Calculated properties

ωB97M-V//ωB97X-D3(BJ) gives gaseous Mn(CO)2(NCMe) (name: (acetonitrile)dicarbonylmanganese) (remark: not checked against measurements; spin-contaminated; a ground state's spin is unsure) an adiabatic electron affinity of 1.31 eV.
rev-vdW-DF2 gives the reaction Rh(CH2CHCHCH2)(Cp)* → Rh(Cp)* + CH2CHCHCH2* on Rh(111) precovered with 7.6 CO per nm² (1.57 nm² cell) (remark: this method missed its lab check on clean surfaces' barriers; an adsorbate's ring lies on the surface, and has nearly left its metal; a lower path may have been missed; DFT didn't follow the whole path) an activation barrier from the adsorbed reactant of 1.13 eV.